Simulation summary

AsGa3P2 (11-20) in No. 156, film thickness 7.9 Å | HSE06@PBE | theoretical smallest valence-to-conduction band gap at the same k-point 2.278 eV